## beta-Ga2O3 (C2/m), iridium substitutional on gallium, charge +1, spin 1/2, on the Ga site with 6 O at a mean 2.00 Å, about Cs symmetry, nucleus: Ga with 4 O at 1.82 to 1.91 Å, 3.36 Å from the atom with the most spin
DFT-HSE06 results
remark: the isotropic part lacks core polarization
principal ⁶⁹Ga hyperfine value (smallest in size): 27.5 MHz
principal ⁶⁹Ga hyperfine value (middle in size): 27.8 MHz
principal ⁶⁹Ga hyperfine value (largest in size): 37.0 MHz

## wurtzite GaN (P63mc), Fe on Ga's site next to interstitial N, charge +1, spin 5/2, about C1 symmetry, nucleus: Ga with 4 N at 1.90 to 2.01 Å, 3.47 Å from the atom with the most spin
DFT-HSE06 results
remark: a state with opposed spins is lower; not HSE06's ground state; the isotropic part lacks core polarization
principal ⁶⁹Ga hyperfine value (smallest in size): 15.8 MHz
principal ⁶⁹Ga hyperfine value (middle in size): 16.0 MHz
principal ⁶⁹Ga hyperfine value (largest in size): 29.6 MHz

## zinc-blende GaP (F-43m), S on P's site next to a vacancy of Ga, charge 0, spin 1, about C3v symmetry, nucleus: Ga with 4 P at 2.36 Å, 4.59 Å from the atom with the most spin, mean of 6 alike
DFT-HSE06 results
remark: the isotropic part lacks core polarization
principal ⁶⁹Ga hyperfine value (smallest in size): -4.21 MHz
principal ⁶⁹Ga hyperfine value (middle in size): -4.38 MHz
principal ⁶⁹Ga hyperfine value (largest in size): -4.66 MHz